Calculated properties

Formula	Symmetry	System	Method	Remark	Formation energy [eV/atom]
Zn3MgO4	Pm-3m, #221	-	DFT (PBEsol)	-	-1.72
SnWTeSe3	C2/m, #12	-	PET-OMAD-S (machine-learned potential)	-	-0.21
VNbTa2Ti4Si8	Cmmm, #65	-	r2SCAN+SOC	doubtful: it includes the strain energy of another functional's geometry	-0.41
MgGeN2	P3m1	-	DFT (PBE)	-	-0.34
AlCl3 (aluminium chloride)	C2/m, #12	sheet, 1 layer	PET-MAD-S 1.6+D3(BJ) (machine-learned potential)	-	-1.80
Mo2WSi6	C222, #21	-	rSCAN	doubtful: it includes the strain energy of another functional's geometry	-0.36
MnSiSb2	P3m1, #156	-	vdW-DF2	doubtful: it includes the strain energy of another functional's geometry	0.47
Cd4CaSrSb4	C2/m, #12	-	PET-MAD-S 1.6 (machine-learned potential)	-	-0.62
BiSbSe3	R3m	-	rev-vdW-DF2	-	-0.33
CuSiO3 (copper metasilicate)	Cm, #8	-	DFT (PBEsol)	-	-1.68
Bi2VMn	P-3m1, #164	-	DFT (PBE)	-	0.29
Ga2YLaO6	I-42m, #121	-	DFT (PBE)	-	-2.58
Nb3Ta3Hf2C8	Cm, #8	-	TPSS	doubtful: it includes the strain energy of another functional's geometry	-0.83
Fe2SbAsS2	P-1, #2	-	DFT (PBEsol)	-	-0.53
Fe5Co2	C2/m	-	PET-OMat-S (machine-learned potential)	-	-0.01
WTaSTe3	Pm	-	DFT (PBE)	doubtful: it relaxed to a cell whose proportions differ from the given one's by over 8%	-0.31
VWO4	P21, #4	-	DFT (r2SCAN)	-	-2.37
HfSi3O8	Immm	-	DFT (PBEsol)	-	-2.87
InAlGaP3	P3m1, #156	-	DFT (PBE)	doubtful: it includes the strain energy of another functional's geometry	-0.41
HfSTe	P3m1	-	rSCAN	doubtful: it includes the strain energy of another functional's geometry	-1.38
CuAgCo2	Cm, #8	-	vdW-DF-cx	doubtful: it includes the strain energy of another functional's geometry	0.34
WSSe	R3m, #160	sheet, 1 layer	PET-OMat-S (machine-learned potential)	doubtful: it includes the strain energy of another functional's geometry	-0.68
MoWS4	Cm, #8	-	PBE+D3(BJ)	-	-0.99
TaP2 (tantalum diphosphide)	C2/m, #12	-	DFT (LDA)	doubtful: it includes the strain energy of another functional's geometry	-0.80
ZrHfGeSiO8	Pm, #6	-	SevenNet-l3i5+D3(BJ) (machine-learned potential)	-	-2.74
Ru2BiTiO6	R3, #146	-	SevenNet-l3i5 (machine-learned potential)	doubtful: it relaxed to a cell whose proportions differ from the given one's by over 8%	-1.35
Ni2CoSi6	Immm, #71	-	DFT (PBE)	doubtful: it includes the strain energy of another functional's geometry	-0.37
MoWGeSi3	Amm2, #38	-	DFT (LDA)	doubtful: it includes the strain energy of another functional's geometry	-0.39
SnCdGe2O7	C2, #5	-	MACE-MPA-0 (machine-learned potential)	-	-1.72
Lu4Ag2LiCuS8	Cm	-	PET-OMAD-S (machine-learned potential)	-	-1.35
Al4GaBAs6	Cm, #8	-	rev-vdW-DF2	doubtful: it includes the strain energy of another functional's geometry	-0.28
Al2RhOs	Fm-3m, #225	-	DFT (PBEsol)	-	-0.74